Calculated properties

α-Al2O3, pair made of C incorporated on the Al sublattice and H at an interstitial site, charge +1, spin 1/2, about C1 symmetry, nucleus: O with 1 C at 1.40 Å and 1 Al at 1.99 Å, 1.4 Å from the atom with the most spin by hybrid DFT (HSE06) (remark: this charge is never the stable one) -> net p-electron spin within the atom's projector augmented-wave sphere 0.038 electrons
alpha-quartz SiO2, pair made of As incorporated on the Si sublattice and As incorporated on the Si sublattice, charge +1, spin 1/2, about C1 symmetry, nucleus: O with 1 Si at 1.66 Å and 1 As at 1.68 Å, 4.41 Å from the atom with the most spin by hybrid DFT (HSE06) (remark: this charge is never the stable one) -> net p-electron spin within the atom's projector augmented-wave sphere 0.012 electrons
beta-Si3N4, Zn incorporated on the Si sublattice, charge -1, spin 1/2, about Cs symmetry, nucleus: N with 2 Si at 1.74 Å and 1 Zn at 1.99 Å, with the most spin by hybrid DFT (HSE06) -> net p-electron spin within the atom's projector augmented-wave sphere 0.492 electrons
alpha-GaN, pair made of a vacant Ga site and H at an interstitial site, charge -1, spin 1/2, about C1 symmetry, nucleus: N with 3 Ga at 1.93 to 1.94 Å, with the most spin by hybrid DFT (HSE06) -> net p-electron spin within the atom's projector augmented-wave sphere 0.537 electrons
sinoite (Si2N2O), vacant O site, charge +1, spin 1/2, about Cs symmetry, nucleus: N with 3 Si at 1.69 to 1.75 Å, 1.69 Å from the atom with the most spin, mean of 2 alike, the lower in isotropic coupling's size of 2 such by hybrid DFT (HSE06) (remark: this charge is never the stable one) -> net p-electron spin within the atom's projector augmented-wave sphere 0.035 electrons
HfZrO4 (Pc, #7), Cu incorporated on the Hf sublattice, polar orthorhombic phase, Hf and Zr in alternate (001) planes, charge 0, spin 3/2, about C1 symmetry, nucleus: O with 1 Cu at 2.05 Å, 2 Zr at 2.13 to 2.33 Å and 1 Hf at 2.24 Å, 2.05 Å from the atom with the most spin by hybrid DFT (HSE06) (remark: a lower, rearranged state exists) -> net p-electron spin within the atom's projector augmented-wave sphere 0.122 electrons
monoclinic HfO2, Ta at an interstitial site, charge -2, spin 1/2, about C1 symmetry, nucleus: O with 4 Hf at 2.16 to 2.25 Å, 3.06 Å from the atom with the most spin by hybrid DFT (HSE06) (remark: this charge is never the stable one) -> net p-electron spin within the atom's projector augmented-wave sphere 0.038 electrons
InGaZnO4 (P2/m, #10), pair made of Sn incorporated on the In sublattice and a vacant Ga site, Ga and Zn ordered in rows, charge -1, spin 1/2, on the In site with 6 O at a mean 2.19 Å, about C1 symmetry, nucleus: O with 2 Ga at 1.90 to 1.91 Å and 1 Zn at 1.99 Å, 2.59 Å from the atom with the most spin by hybrid DFT (HSE06) -> net p-electron spin within the atom's projector augmented-wave sphere 0.031 electrons
monoclinic ZrO2 (P21/c), N on O's site, charge 0, spin 1/2, on the O site with 3 Zr at a mean 2.09 Å, about C1 symmetry, nucleus: N with 3 Zr at 2.12 to 2.20 Å, part of the defect and with the most spin by hybrid DFT (HSE06) (remark: this charge is never the stable one) -> net p-electron spin within the atom's projector augmented-wave sphere 0.511 electrons
wurtzite ZnO (P63mc, #186), pair made of N incorporated on the O sublattice and N incorporated on the O sublattice, charge -1, spin 1/2, about Cs symmetry, nucleus: O with 4 Zn at 1.97 to 2.00 Å, 3.25 Å from the atom with the most spin, mean of 2 alike by hybrid DFT (HSE06) -> net p-electron spin within the atom's projector augmented-wave sphere 0.013 electrons
hafnon (HfSiO4), Al incorporated on the Si sublattice, charge +1, spin 1, about C2 symmetry, nucleus: O with 1 Si at 1.63 Å and 2 Hf at 2.11 to 2.32 Å, 2.79 Å from the atom with the most spin, mean of 2 alike by hybrid DFT (HSE06) (remark: a lower, rearranged state exists) -> net p-electron spin within the atom's projector augmented-wave sphere 0.030 electrons
wurtzite AlN (P63mc), B on Al's site, charge +1, spin 1/2, about Cs symmetry, nucleus: N with 1 B at 1.53 Å and 3 Al at 1.95 to 1.99 Å, 3.18 Å from the atom with the most spin by hybrid DFT (HSE06) -> net p-electron spin within the atom's projector augmented-wave sphere 0.014 electrons